Task: estimate the r2SCAN result for orthorhombic Nd4HgS2 (Cmcm) (remark: 4f moments left out; the magnetic order is undecided).
Answer: total magnetic moment per atom 0.1 μ_B/atom

Task: estimate the r2SCAN result for monoclinic Ba2W3O10 (C2/m).
Answer: total magnetic moment per atom 0.0 μ_B/atom

Q: What does r²SCAN, at 300 K with vibrations give for monoclinic MnFeSi2 (P21)?
A: The vibrationally corrected r²SCAN volume at 300 K is 11.50 A^3/atom.

Task: estimate the r²SCAN+U result for MnSnF6 (R-3).
Answer: calculated bandgap 3.0 eV

Task: estimate the r2SCAN result for the rhombohedral Li6Mg (21-30) surface (R-3).
Answer: surface energy σ 0.6 J m-2

Q: What does HSE06 give for Ag2FeSnTe4 (I-42m)?
A: The calculated Eg (direct) is 0.65 eV.

Task: estimate the r2SCAN result for hexagonal BaSn3O4 (P-62c).
Answer: total magnetic moment per atom 0.0 μ_B/atom

Task: estimate the PBEsol result for the (100) surface of epsilon-FeSi (P213) (no spin).
Answer: work function Φ 4.6 eV

Task: estimate the r2SCAN result for the orthorhombic La2Cu2Sn (010) surface (Cmmm).
Answer: work function Φ 4.2 eV

Q: What does r2SCAN give for the cubic Li3YMg4 (321) surface (Im-3m)?
A: The surface energy σ is 0.6 J m-2.

Q: What does Boltzmann equation in r²SCAN+rVV10 give for rhombohedral TlGe3SbTe5 (R3m)?
A: The coherence fraction κC/(κP + κC) at 300 K from r2SCAN BTE calculations is 29.01 %, the ratio of κL in the most conductive direction to that in the least conductive at 300 K (Boltzmann transport, r²SCAN) is 2.01, the smallest principal value of the lattice thermal conductivity tensor at 300 K from the Boltzmann transport equation with r²SCAN is 0.53 W/(m K), the average phonon broadening relative to mode frequency at 300 K from the BTE with the r2SCAN functional is 3.83 % and the direction-averaged lattice thermal conductivity κL at 300 K from dispersion-corrected r2SCAN is 0.881 W/(m K).

Q: What does r2SCAN give for Ca3Pt4Zn7 (C2/m)?
A: The V/N is 18 A^3/atom.